Computed values

Formula, Case, Method, Remark, 0 K thermochemical threshold energy [eV]
gas-phase dissociative electron attachment e⁻ + Ru(acac)2(CO)2 → Ru(acac)2(CO)⁻ + CO, acac: acetylacetonato, r2SCAN-D4//ωB97X-D3(BJ), not checked against measurements, 0.86
H⁺ fragment ion production via e⁻ + ZrH₂F₂ → ZrHF₂ + H⁺ + 2e⁻ in the gas phase, -, B2GP-PLYP-D3(BJ)//ωB97X-D3(BJ), not checked against measurements, 16.63
"e + InCl₃(NH₃) → Cl + InCl₂(NH₃)+ + 2e (dissociative ionization, gas phase)", -, CCSD(T)//ωB97X-D3(BJ), not checked against measurements, 11.01
"e + HfOBr → Br + HfO+ + 2e (dissociative ionization, gas phase)", -, r2SCAN-D4//ωB97X-D3(BJ), not checked against measurements, 11.72
gas-phase ion-pair formation e⁻ + MoCp2Br2 → MoCpBr2⁺ + Cp⁻ + e⁻, -, B2GP-PLYP-D3(BJ)//ωB97X-D3(BJ), not checked against measurements, 8.44
the gas-phase dissociative ionization e⁻ + SbH2F → SbHF⁺ + H + 2 e⁻, -, PBE0-D3(BJ)//ωB97X-D3(BJ), not checked against measurements, 11.38
the gas-phase dissociative ionization e⁻ + ZrH3 → ZrH2⁺ + H + 2 e⁻, -, B2GP-PLYP-D3(BJ)//ωB97X-D3(BJ), not checked against measurements, 10.01
gas-phase dissociative electron attachment e⁻ + InMeF → InF + CH3⁻, -, PBE0-D3(BJ)//ωB97X-D3(BJ), not checked against measurements, 0.62
the gas-phase dissociative ionization e⁻ + Ru(allyl)2 → Ru(allyl)⁺ + allyl + 2 e⁻, -, ωB97M-V//ωB97X-D3(BJ), "not checked against measurements; unsure, as CCSD(T) disagrees; a ground state's spin is unsure", 9.55
neutral loss of PH₃ on electron ionization of gaseous Pt(CO)₃(PH₃) (products: Pt(CO)₃⁺ + PH₃ + 2 e⁻), -, r2SCAN-D4//ωB97X-D3(BJ), not checked against measurements, 9.46
the gas-phase ion-pair formation e⁻ + PHF2 → PHF⁺ + F⁻ + e⁻, -, CCSD(T)//ωB97X-D3(BJ), not checked against measurements, 11.18
the gas-phase dissociative ionization e⁻ + RuCl(NH2) → Ru(NH2) + Cl⁺ + 2 e⁻, -, PBE0-D3(BJ)//ωB97X-D3(BJ), not checked against measurements, 17.10
formation of the AlF⁺/OH⁻ ion pair in electron collisions with free AlF(OH) molecules, -, PBE0-D3(BJ)//ωB97X-D3(BJ), not checked against measurements, 11.30
gas-phase dissociative electron attachment e⁻ + Ga(vinyl) → Ga⁻ + C2H3, -, PBE0-D3(BJ)//ωB97X-D3(BJ), not checked against measurements; an atom's spin-orbit lowering may be too small, 2.62
electron attachment to an isolated SiCl₂(OH) molecule with dissociation into neutral SiCl₂ and the OH⁻ anion, -, B2GP-PLYP-D3(BJ)//ωB97X-D3(BJ), not checked against measurements, 1.84
neutral loss of OH on electron ionization of gaseous GeO(OH) (products: GeO⁺ + OH + 2 e⁻), -, PBE0-D3(BJ)//ωB97X-D3(BJ), not checked against measurements, 12.44
gas-phase DEA reaction MoCl(NH₂) + e⁻ → Mo(NH₂)⁻ + Cl, -, ωB97M-V//ωB97X-D3(BJ), not checked against measurements, 3.84
"e + MgFCl → Cl + MgF+ + 2e (dissociative ionization, gas phase)", -, ωB97M-V//ωB97X-D3(BJ), not checked against measurements, 12.56
gas-phase dissociative ionization e⁻ + AlH2(SiMe3) → AlH(SiMe3)⁺ + H + 2 e⁻, -, r2SCAN-D4//ωB97X-D3(BJ), not checked against measurements, 9.48
gas-phase dissociative electron attachment e⁻ + In(allyl)Me → In(allyl)⁻ + CH3, -, PBE0-D3(BJ)//ωB97X-D3(BJ), not checked against measurements, 0.58
gas-phase dissociative electron attachment e⁻ + SiCl(NMe2) → Si(NMe2)⁻ + Cl, -, B2GP-PLYP-D3(BJ)//ωB97X-D3(BJ), not checked against measurements; a ground state's spin is unsure, 4.38
the gas-phase dissociative ionization e⁻ + AlClBr2 → AlClBr⁺ + Br + 2 e⁻, -, PBE0-D3(BJ)//ωB97X-D3(BJ), not checked against measurements, 11.90
ion-pair production in the gas phase (e + Rh(CO)₃ → CO⁺ + Rh(CO)₂⁻ + e), -, CCSD(T)//ωB97X-D3(BJ), not checked against measurements, 13.13
H⁺ fragment ion production via e⁻ + CH₂NH₂ → NH₂CH + H⁺ + 2e⁻ in the gas phase, parent molecule: aminomethyl radical, PBE0-D3(BJ)//ωB97X-D3(BJ), not checked against measurements, 16.89